Simulation summary

Rb2NaAg2O4 (space group Cmcm) / r2SCAN meta-GGA / net magnetic moment μ 0.00 μB/atom
Li2BeTiO4 (space group C2221) / r2SCAN meta-GGA / net magnetic moment μ 0.00 μB/atom
InSc₂Cl₅F₂ (space group P2/m) / r2SCAN+rVV10 / net magnetic moment μ 0.00 μB/atom
PdSrO₃ (space group Pnma) / r2SCAN meta-GGA / net magnetic moment μ 0.00 μB/atom